Computed values

Compound	Symmetry	System	Theory	Temperature of the first symmetry change of the time-averaged structure in molecular dynamics with a DFT-corrected potential [K]
MgF2	P2/m	temperature: 800	PET-MAD corrected by r2SCAN+rVV10, by heating in classical dynamics	725
Ta2B	I4/m	temperature: 1500	PET-MAD corrected by r2SCAN, by heating in classical dynamics	1078
Pa3AsN4	P4/mmm, #123	temperature: 1600	PET-MAD corrected by r2SCAN, by heating in classical dynamics	150